Computed values

Calculations on the (110) surface of VFe4Co [P4/mmm] with r2SCAN yield a workfunction of 4.83 eV.

Calculations on ZnNi2O4 [I41/a] with r2SCAN+U yield a compression modulus of 190 GPa.